crystal  system  theory  remark  quadrupole coupling C_Q of ¹⁷O [MHz]  field-gradient asymmetry η
amorphous InGaZnO<sub>4</sub> quenched at 270 K/ps  O atom (bonded to 2 In, 1 Ga and 1 Zn at 1.89 to 2.18 Å), undefected host, quenched structure no. 2  r2SCAN  such values missed their lab check; a learned potential made the glass  2.40  0.39